First-principles data

DFT (r2SCAN) gives Ge4 Ni4 Th3 (Immm) a density of 9.94 g/cm³, an energy above competing phases of -9 meV/atom, a cohesive energy of 5.50 eV/atom and a states at Fermi level of 0.63 per eV per atom.
r2SCAN+rVV10 predicts that In1 Sb7 Sn4 (P3m1) has a density of 6.84 g/cm³, an energy above competing phases of 36 meV/atom, a cohesive energy of 3.01 eV/atom and a states at Fermi level of 0.31 per eV per atom.
vdW-DF-cx predicts that S8 Se1 Ta3 (P21/m) has a density of 6.58 g/cm³, an energy above competing phases of -13 meV/atom and a states at Fermi level of 0.14 per eV per atom.
DFT (r2SCAN) predicts that Cr1 O5 Si2 (Pnma) has a density of 2.24 g/cm³, an energy above competing phases of 73 meV/atom and a cohesive energy of 6.08 eV/atom.
DFT (r2SCAN) gives Fe1 Ge4 Mn3 (R3) a density of 7.80 g/cm³, an energy above competing phases of 118 meV/atom, a cohesive energy of 3.76 eV/atom and a states at Fermi level of 0.48 per eV per atom.
DFT (r2SCAN) gives Ir1 La2 Si1 (Amm2) a density of 8.18 g/cm³, an energy above competing phases of 66 meV/atom, a cohesive energy of 5.74 eV/atom and a states at Fermi level of 0.85 per eV per atom.
r2SCAN+rVV10 gives Hf1 Lu1 Nb3 O20 W3 (Cmm2) a density of 6.84 g/cm³, an energy above competing phases of 142 meV/atom and a cohesive energy of 6.81 eV/atom.
r2SCAN+U gives nickel orthotitanate (Fd-3m) a density of 5.23 g/cm³ and an energy above competing phases of 3 meV/atom.